Computed values

DFT-r2SCAN predicts that a (001) slab of tetragonal ScCuAl₄ intermetallic in I4/mmm has a surface formation energy of 1.35 J/m^2.
DFT-r2SCAN predicts that the orthorhombic NOP(010) surface in P2₁2₁2₁ has a surface formation energy of 1.20 J/m^2.